Simulation summary

Ca adatom on a free-standing 1H-WSe2 monolayer with a nearest-neighbour Se divacancy in the top layer, adatom arriving from the upper side, at its relaxed position, 79-atom periodic layer by HSE06+rVV10 on r²SCAN+rVV10 geometries => highest filled level relative to the vacuum (on the atom's side) -4.60 eV, lowest empty level relative to the vacuum (on the atom's side) -3.66 eV
(Al,V)-codoped HfO2 in the non-polar Pbcn phase, with Al on 3.12% and V on 3.12% of cation sites, fully relaxed Hf30AlVO64 supercell, one special quasi-random structure by LDA (remark: not checked against measurements) => shortest edge of the pseudocubic cell 4.861 Å, middle edge of the pseudocubic cell 5.109 Å, longest edge of the pseudocubic cell 5.607 Å